DFT results

Mg2Al2Se5 [P-3m1] by HSE06 => calculated least direct gap 2.14 eV
ZnAlPS [R3m] by r2SCAN => formation energy -0.85 eV/atom